Compound & Space group & System & Theory & Result \\
\hline
monoclinic Ag$_3$As$_{11}$ & Cm & (001) plane strained biaxially by +1% & DFT-r2SCAN & energy relative to the unstrained cell 1.092 meV/atom \\
hexagonal Co$_3$Si & P6$_3$/mmc & uniaxial strain ε = -2.4% along [0001] & DFT-PBEsol & density of states within about 0.2 eV of the Fermi level 1.140 states/eV per atom; energy relative to the unstrained cell 8.612 meV/atom; uniaxial stress, positive in tension -11.37 GPa \\
monoclinic Ti$_3$TaSe$_6$Te$_2$ & P2/m & - & DFT-r2SCAN & density of states within about 0.4 eV of the Fermi level 0.431 states/eV per atom \\
orthorhombic Ta$_4$ZrNbW$_2$Co$_4$ & Amm2 & biaxially strained by +1.5% in the (001) plane, cell otherwise fixed & DFT-r2SCAN & mean distance to the nearest neighbour 2.577 Å; shortest distance from Nb to its first shell of neighbours 2.636 Å; longest distance from Nb to its first shell of neighbours 3.267 Å \\